First-principles data

[HSE06 on r2SCAN geometries] amorphous InGaZnO4 cooled from the melt at 3 K/ps, O atom (bonded to 1 In, 1 Ga and 2 Zn at 1.82 to 2.24 Å), defect-free, quenched sample 3 (remark: such values missed their lab check; a learned potential made the glass): ¹⁷O quadrupole coupling constant (C_Q) = 2.49 MHz